With RPBE, we obtain for Zr2CoP in P21/m an electronic density of states near the Fermi level (within about 0.2 eV) of 0.828 states/eV per atom.
Calculations on an alpha-LiBi(110) slab (t_film = 9.4 Å) with LDA (remark: doubtful) yield an electronic density of states near the Fermi level (within about 0.2 eV) of 0.464 states/eV per atom.
Calculations on a Ni3In2Sb2(001) slab in C2/m, no. 12 (t_film = 5.0 Å) with r2SCAN yield an electronic density of states near the Fermi level (within about 0.2 eV) of 0.593 states/eV per atom.
Calculations on a Ti2CrN3(001) slab in Immm, no. 71 (t_film = 13.2 Å) with PBEsol yield an electronic density of states near the Fermi level (within about 0.2 eV) of 0.392 states/eV per atom, a spin polarisation near the Fermi level of -4.56 % and a largest atomic spin magnetic moment of 2.119 μB.
Calculations on a two-dimensional crystal of 2H-niobium disulfide (5-layer) with PBE+D3(BJ) yield an electronic density of states near the Fermi level (within about 0.2 eV) of 0.859 states/eV per atom.
With r2SCAN, we obtain for a marcasite-type nickel diantimonide(010) slab (t_film = 6.4 Å) an electronic density of states near the Fermi level (within about 0.2 eV) of 0.840 states/eV per atom.
Calculations on the (001) facet of In (indium) in Fm-3m, no. 225 (t_film = 7.2 Å) with PBE yield an electronic density of states near the Fermi level (within about 0.2 eV) of 0.552 states/eV per atom.
Calculations on the (110) surface of HfTiGe2Si2 in F222 (4.4 Å film) with r2SCAN yield an electronic density of states near the Fermi level (within about 0.2 eV) of 0.531 states/eV per atom.
With PBE, we obtain for a MnP-type iridium monosilicide(100) slab in Pnma, no. 62 (t_film = 8.3 Å) an electronic density of states near the Fermi level (within about 0.2 eV) of 0.610 states/eV per atom.
With r2SCAN, we obtain for a NaCl-type yttrium arsenide(001) slab (t_film = 17.2 Å) an electronic density of states near the Fermi level (within about 0.2 eV) of 0.048 states/eV per atom.
With PBE, we obtain for a (001) thin film of AuGa (ca. 10 Å thick, outermost gallium exchanged for zinc) (remark: doubtful) an electronic density of states near the Fermi level (within about 0.2 eV) of 0.333 states/eV per atom.
Calculations on a sheet of MoTe2 in P21/m (2 layers) with LDA yield an electronic density of states near the Fermi level (within about 0.2 eV) of 0.329 states/eV per atom.